DFT results

[transition-state theory on optB88-vdW//r2SCAN+rVV10 (no better than guessing on published processes)] clean Ru(0001) against amorphous Si3N4 bearing 4.3 F/nm² and 4.3 NH/nm², initial uptake of bis(cyclopentadienyl)ruthenium with no inhibitor, precursor at 10 Pa (remark: r2SCAN+rVV10 missed its lab check on sticking probabilities; first steps on ideal surfaces, not a film's selectivity; one patch of a glass that a learned potential made; the limits are for a further step that takes 1 s or no time; the slab has a lower form; this approach missed its lab check on selectivity; uptake on Ru(0001) may be too high; uptake on fluorinated Si3N4 may be too high): lower limit of log10 of the uptake rate on Ru(0001) over that on fluorinated Si3N4 (150 °C) = 22.3, upper limit of log10 of the uptake rate on Ru(0001) over that on fluorinated Si3N4 (150 °C) = 24.8